{"compound": "amorphous SiO2 with 4.1 OH per nm²", "system": "etch step (*O)2SiF(OH) + HF(g) + HF(g) → (*O)SiF2(OH) + *OH + HF(g) (HF breaking the Si-O back bond, with a second HF as the proton's relay), at a site where one Si atom starts bonded to F at 1.59, O at 1.59, O at 1.61, O at 1.63 Å, 1.45 nm² cell", "method": "ωB97M-V//r2SCAN+rVV10", "remark": "r2SCAN+rVV10 missed its lab check on barriers; one patch of a glass that a learned potential made; one site of one small amorphous model; the reference surface relaxed to a lower form; the surface is metastable, as it has a lower form", "activation barrier relative to the adsorbed state [eV]": 0.97, "energy of the TS referenced to the separated reactants [eV]": -0.14, "reverse activation barrier relative to the adsorbed products [eV]": 0.82}
{"compound": "Si(100)-(2×1):H, one H per surface dimer atom", "system": "reaction Si-H* + SiH2(NEt2)2 → Si-SiH2(NEt2)* + HNEt2 (ligand exchange on a hydrogen-ended surface), 1.18 nm² supercell", "method": "HSE06-D3(BJ)//r2SCAN+rVV10", "remark": "not checked against measurements; a higher saddle may lie on the way; a lower path may exist; crowded by its periodic images; the saddle covers only part of the step; the saddle may be that of another motion", "activation barrier relative to the adsorbed state [eV]": 0.86, "apparent barrier referenced to separated reactants [eV]": 0.07, "overall energy barrier including desorption (largest rise from any state to a later one) [eV]": 0.86}